Task: estimate the ωB97X-D3(BJ) result for gaseous SnBr3⁻ (singlet, anion of: tin tribromide).
Answer: stockholder (Hirshfeld) charge on Sn 0.13 e and Hirshfeld (stockholder) charge of each Br atom -0.38 e

Task: estimate the ωB97X-D3(BJ) result for gaseous SnCl2(NMe2)⁺ (singlet, cation of: dichloro(dimethylamido)tin).
Answer: stockholder (Hirshfeld) charge on Sn 0.84 e, Hirshfeld (stockholder) charge of each Cl atom -0.01 e and NMe₂ fragment Hirshfeld charge 0.16 e

Task: estimate the ωB97X-D3(BJ) result for gaseous SnMe2(NH2)2⁻ (doublet, anion of: diamidodimethyltin) (remark: the ion is at best metastable).
Answer: stockholder (Hirshfeld) charge on Sn 0.22 e, Hirshfeld fragment charge per coordinated methyl group -0.25 e, stockholder (Hirshfeld) charge on each amido group -0.36 e, integrated spin density on the Sn atom (Hirshfeld partitioning) 0.49, sum of Hirshfeld atomic spin populations within each CH3 ligand 0.03 and Hirshfeld spin population on each NH2 ligand 0.23

Q: What does ωB97X-D3(BJ) give for gaseous SnH2(CF3)⁺ (singlet, cation of: dihydrido(trifluoromethyl)tin)?
A: The stockholder (Hirshfeld) charge on Sn is 0.92 e, the Hirshfeld (stockholder) charge of each H atom is 0.02 e and the net charge on the trifluoromethyl ligand from Hirshfeld population analysis is 0.05 e.

Q: What does ωB97X-D3(BJ) give for gaseous SnF(NH2)3 (name: triamidofluorotin)?
A: The stockholder (Hirshfeld) charge on Sn is 0.74 e, the stockholder (Hirshfeld) charge on F is -0.33 e and the stockholder (Hirshfeld) charge on each amido group is -0.14 e.

Q: What does ωB97X-D3(BJ) give for gaseous Sn(allyl)2⁺ (doublet, rearranged, cation of: bis(allyl)tin)?
A: The stockholder (Hirshfeld) charge on Sn is 0.51 e and the integrated spin density on the Sn atom (Hirshfeld partitioning) is 0.16.

Task: estimate the ωB97X-D3(BJ) result for gaseous SnH2F2⁻ (doublet, anion of: difluorodihydridotin).
Answer: stockholder (Hirshfeld) charge on Sn 0.17 e, Hirshfeld (stockholder) charge of each H atom -0.14 e, Hirshfeld (stockholder) charge of each F atom -0.44 e, integrated spin density on the Sn atom (Hirshfeld partitioning) 0.70, Hirshfeld spin population on each H atom 0.05 and Hirshfeld spin population on each F atom 0.10

Q: What does ωB97X-D3(BJ) give for gaseous SnBr2⁺ (doublet, cation of: tin dibromide)?
A: The stockholder (Hirshfeld) charge on Sn is 0.80 e, the Hirshfeld (stockholder) charge of each Br atom is 0.10 e, the integrated spin density on the Sn atom (Hirshfeld partitioning) is 0.47 and the Hirshfeld spin population on each Br atom is 0.26.